amorphous oxide with a metal composition of In:Ga:Zn = 5:1:6, O atom (bonded to 1 In and 3 Zn at 1.93 to 2.43 Å), undefected host, quenched structure no. 2
functional: LAK on r2SCAN geometries
remark: such values missed their lab check; a learned potential made the glass
oxygen-17 quadrupolar coupling C_Q: -2.25 MHz

scission of surface-bound CCHCO into surface-bound CHC and CO on Rh(211)
functional: rev-vdW-DF2
remark: this method missed its lab check
E_a from the adsorbed reactant: 0.41 eV

tetragonal GeO2, pair made of hydrogen at an interstitial site and a germanium monovacancy, charge -2, spin 1/2, about Cs symmetry, nucleus: Ge with 6 O at 1.78 to 1.95 Å, 3.37 Å from the atom with the most spin, mean of 2 alike
functional: HSE06
⁷³Ge quadrupolar coupling constant: 44.7 MHz
EFG asymmetry (V_xx − V_yy)/V_zz: 0.49
Voronoi atomic spin population ρ: -0.001 electrons

a free-standing (111) film of 3 cation layers cut from monoclinic (P21/c) HfO2, with 4 H2O taken up on each face per 49 Å² cell
functional: PBEsol on r2SCAN+rVV10 geometries
remark: not checked against measurements; sensitive to the arrangement of H
magnitude of the vacuum-level step across the film: 0.00 eV

gas-phase dissociative ionization e⁻ + IrMe(CO) → Ir(CO)⁺ + CH3 + 2 e⁻
functional: r2SCAN-D4//ωB97X-D3(BJ)
remark: not checked against measurements; includes a large, rough spin-orbit shift
thermochemical threshold at 0 K: 11.09 eV

Σ27 (115)[1-10] symmetric tilt grain boundary in diamond-cubic Ge
functional: HSE06
remark: not checked against measurements
grain boundary energy: 0.411 J m⁻²

layer of atomic O on the Ni/Si-terminated NiSi(111) surface, axes b < a < c, 5.2 O atoms/nm²
functional: r2SCAN+rVV10 on rescaled rev-vdW-DF2 geometries
remark: the same calculation in rev-vdW-DF2 missed its lab check on pure metals; the layer reconstructs the surface, and other reconstructions may be lower
mean adsorption energy per O atom (O taken from gaseous H2O minus H2, negative if exothermic): -1.24 eV

amorphous oxide with a metal composition of In:Ga:Zn = 2:1:3, O atom (bonded to 1 In, 1 Ga and 1 Zn; 2.94 Å from the defect) at an O vacancy holding one H (charge +1; as H on metal; the missing O was bonded to 1 In, 2 Ga and 1 Zn; nearest metals Ga at 1.8 Å, Zn at 2.0 Å, Ga at 2.3 Å, In at 2.6 Å and In at 3.3 Å)
functional: r2SCAN
remark: such values missed their lab check; a learned potential made the glass; the sign means little, as η is near 1
oxygen-17 quadrupolar coupling C_Q: -4.43 MHz
electric-field-gradient (EFG) asymmetry η: 0.95